{"compound": "tetragonal Co3 Fe5 Pd2", "space_group": "P4/mmm", "method": "PET-OMat-S (machine-learned potential)", "formation energy [eV per atom]": -0.03}
{"compound": "tetragonal Ba2 Nb1 O6 Ti1", "space_group": "P4/mmm", "method": "PBE", "remark": "doubtful: it includes the strain energy of another functional's geometry", "formation energy [eV per atom]": -2.95}
{"compound": "SnPt3S4Se4", "space_group": "P2/m", "method": "rVV10", "formation energy [eV per atom]": -0.38}
{"compound": "orthorhombic Nb1 Ti1", "space_group": "Pmm2", "method": "r2SCAN", "remark": "doubtful: it includes the strain energy of another functional's geometry", "formation energy [eV per atom]": 0.13}
{"compound": "CaIrO3-type gallium oxide", "space_group": "Cmcm", "method": "WC", "remark": "doubtful: it includes the strain energy of another functional's geometry", "formation energy [eV per atom]": -1.68, "expt.": "Ga2O3 (C2/m): formation enthalpy -1080 kJ/mol (298 K)"}
{"compound": "Ho2Eu2C5", "space_group": "Pbam", "method": "PBE+U", "formation energy [eV per atom]": -0.01}
{"compound": "KNaCr2Se4", "space_group": "C2/m", "system": "spins ferromagnetic", "method": "vdW-DF-cx", "formation energy [eV per atom]": -0.86}
{"compound": "4H-ZnS", "space_group": "P63mc", "system": "started as P63mc (form 2)", "method": "r2SCAN", "formation energy [eV per atom]": -0.98, "expt.": "ZnS (phase not stated): formation enthalpy -202.9 kJ/mol, or -1.0516 eV/atom (298.16 K)"}
{"compound": "TaC", "space_group": "P63/mmc", "system": "started as NiAs type", "method": "PBEsol", "formation energy [eV per atom]": -0.31, "expt.": "TaC (Fm-3m): formation enthalpy -144.7 kJ/mol (298 K)"}
{"compound": "orthorhombic LaAlO₃ (lanthanum aluminate)", "space_group": "Cmcm", "method": "LDA", "remark": "doubtful: it includes the strain energy of another functional's geometry", "formation energy [eV per atom]": -3.55, "expt.": "La2Al2O6 (R-3c): formation enthalpy -3588 kJ/mol (298 K)"}
{"compound": "tetragonal Co2 Dy2 Li1", "space_group": "P4/mbm", "method": "PBE", "formation energy [eV per atom]": -0.07}
{"compound": "MgCd5Se3Te3", "space_group": "P3m1", "method": "PBEsol", "formation energy [eV per atom]": -0.55}